Calculated properties

At the LAK with a full core hole on r2SCAN geometries level, an O atom (neighbours Ga at 1.87 Å (which has 4 O), Ga at 1.89 Å (4 O), Ga at 1.91 Å (3 O); 2.98 Å from the defect) at an O vacancy (charge 0; the missing O was bonded to 1 Ga and 2 Zn; nearest metals Ga at 1.4 Å, Zn at 1.5 Å, Zn at 1.8 Å, Ga at 3.3 Å and Ga at 3.4 Å) in amorphous GaZnO_x (Ga/Zn = 1/1) (1 eV broadening, energy scale calibrated to ZnO's measured peak) (remark: such values missed their lab check; a learned potential made the glass) shows a photon energy at which the O K-edge absorption cross section first reaches 0.25 Mb of 532.65 eV, a spectral centroid Ec of the oxygen K-edge absorption in the range 528 to 548 eV of 538.68 eV and a X-ray energy at which the O K-edge absorption has its only peak of 537.4 eV.
At the r2SCAN with a full core hole level, an O atom (neighbours Zn at 1.90 Å (which has 4 O), Zn at 1.90 Å (4 O), Zn at 1.91 Å (4 O)) in amorphous GaZnO_x (Ga/Zn = 1/2) (defect-free, quenched sample 3, 1 eV broadening, energy scale calibrated to ZnO's measured peak) (remark: such values missed their lab check; a learned potential made the glass) shows a photon energy at which the O K-edge absorption cross section first reaches 0.25 Mb of 531.47 eV, a spectral centroid Ec of the oxygen K-edge absorption in the range 528 to 548 eV of 538.54 eV, an energy of the 1st of 3 peaks in the oxygen K-edge X-ray absorption spectrum of 534.4 eV, an O K-edge absorption peak energy (2nd of 3 peaks) of 536.6 eV and an E_peak (O K-edge absorption, peak 3 of 3) of 542.2 eV.
According to LAK with a full core hole on r2SCAN geometries, an O atom (neighbours In at 2.06 Å (which has 5 O), In at 2.07 Å (5 O), In at 2.07 Å (6 O); 2.51 Å from the defect) at an O vacancy (charge 0; the missing O was bonded to 4 In; nearest metals In at 1.9 Å, In at 2.0 Å, In at 2.4 Å, In at 2.5 Å and In at 3.6 Å) in a-In2O3 (1 eV broadening, energy scale calibrated to ZnO's measured peak) (remark: such values missed their lab check; a learned potential made the glass; it may ionize in a larger cell) has a photon energy at which the O K-edge absorption cross section first reaches 0.25 Mb of 531.24 eV, a spectral centroid Ec of the oxygen K-edge absorption in the range 528 to 548 eV of 538.28 eV, an energy of the 1st of 4 peaks in the oxygen K-edge X-ray absorption spectrum of 532.5 eV, an O K-edge absorption peak energy (2nd of 4 peaks) of 536.5 eV, an E_peak (O K-edge absorption, peak 3 of 4) of 539.4 eV and an energy of the 4th of 4 peaks in the oxygen K-edge X-ray absorption spectrum of 543.3 eV.
According to r2SCAN with half a core hole, an O atom (neighbours Ga at 1.94 Å (which has 4 O), Ga at 2.00 Å (4 O), In at 2.16 Å (6 O), In at 2.52 Å (6 O); 1.98 Å from the defect) at an O vacancy (charge 0; the missing O was bonded to 1 In and 2 Ga; nearest metals In at 1.6 Å, Ga at 1.8 Å, Ga at 2.1 Å, In at 2.9 Å and In at 3.6 Å) in a-In–Ga–Zn–O with cation ratio In:Ga:Zn = 2:3:1 (1 eV broadening, energy scale calibrated to ZnO's measured peak) (remark: such values missed their lab check; a learned potential made the glass) has a photon energy at which the O K-edge absorption cross section first reaches 0.25 Mb of 531.77 eV, a spectral centroid Ec of the oxygen K-edge absorption in the range 528 to 548 eV of 538.61 eV, an energy of the 1st of 4 peaks in the oxygen K-edge X-ray absorption spectrum of 534.4 eV, an O K-edge absorption peak energy (2nd of 4 peaks) of 538.0 eV, an E_peak (O K-edge absorption, peak 3 of 4) of 543.0 eV and an energy of the 4th of 4 peaks in the oxygen K-edge X-ray absorption spectrum of 546.8 eV.